GGA-PBE run on SnCdRh3Ca in P3m1 finished: mass density = 9.13 g/cc, formation energy ΔEcp relative to the most competing phases = -4 meV atom⁻¹, atomization energy per atom = 4.24 eV per atom, electronic DOS g(EF) = 0.26 per eV per atom
r²SCAN run on Cu2CaLi3 in P6/mmm finished: net magnetic moment μ = 0.00 μB per atom
an optimally tuned hybrid (PBE-based, with a spin-orbit correction) run on BaPbSi2O6 in Cmcm finished: theoretical Eg^dir − Eg (optimally tuned hybrid) = 0.30 eV
HSE06 run on Mg6SiN2Se in P4/mmm finished: atomic volume = 15.1 Å^3/atom
HSE06 run on In3SeBr3 in P21 finished: theoretical smallest direct gap = 1.95 eV
r²SCAN run on Th4(B12O20)(PO4)4 in P-1 finished: net magnetic moment μ = 0.00 μB per atom
a calculation of effective masses (r²SCAN on HSE06's structure, without spin-orbit coupling) run on chalcopyrite MgSiN2 in I-42d finished: smallest principal effective mass of holes = 1.55 m_0, highest hole effective mass in any crystal direction = 1.92 m_0, VB1–VB2 splitting at the VBM = 0.65 eV, minimum interband spacing to the next-higher band over near-edge electron states = 0.88 eV, minimum VB1–VB2 splitting over states near the VBM = 0.19 eV
GGA-PBEsol run on RaAc3 in Pm-3m finished: atomic volume = 45.1 Å^3/atom
r²SCAN run on Tl2Sr in P63/mmc finished: mass density = 8.74 g/cc, formation energy ΔEcp relative to the most competing phases = -45 meV atom⁻¹, atomization energy per atom = 2.43 eV per atom, electronic DOS g(EF) = 0.19 per eV per atom
r²SCAN run on NbBiSr2O6 in P1 finished: net magnetic moment μ = 0.00 μB per atom
AMSET (r²SCAN's bands fitted to HSE06's, with spin-orbit coupling) run on Be2GeO4 in I-42d, temperature: 900, bands: hse06, carriers: electrons, doping: 19 finished: AMSET-calculated electron mobility μe at 900 K = 10 cm2/V·s, AMSET electron mobility along the second-best axis at 900 K = 10 cm2/V·s, POP share of the total electron scattering rate at 900 K (pure crystal) = 99 %, electron POP scattering rate at 900 K (undoped crystal) = 336.1 per ps, AMSET-calculated mobility at 900 K for an electron concentration of 10¹⁹ cm⁻³ = 14 cm2/V·s, σ (AMSET, ne = 10¹⁹ cm⁻³, T = 900 K) = 22 S/cm
r²SCAN run on LiNiAl2 in R-3m finished: net magnetic moment μ = 0.00 μB per atom
r²SCAN+rVV10, from the optical spectrum run on TaTl3Se2 in P-6m2 finished: plasma frequency of the conduction electrons = 4.45 eV
r²SCAN+rVV10 run on InTlBr2 in Fm-3m finished: net magnetic moment μ = 0.00 μB per atom
r²SCAN run on ordered Cs0.5K0.5Au in Fm-3m finished: atomic volume = 35.1 Å^3/atom
r²SCAN+rVV10 run on SnBa2Sb2 in Immm finished: formation energy per atom = -0.96 eV per atom